| Compound | Case | Theory | Remark | Outward kinetic energy left to the F once it has escaped (estimated after a recoil of 8.861 eV) [eV] |
|---|---|---|---|---|
| initially bare cubic TaN(100), then modified (N replaced by 3 F: 1.3 per nm²) | recoil ejection of F from the surface, outermost F coordinated to 1 Ta of the surface, kicked straight out along the normal, lateral cell area 0.77 nm², 0 K | r2SCAN molecular dynamics | not checked against measurements | 2.73 |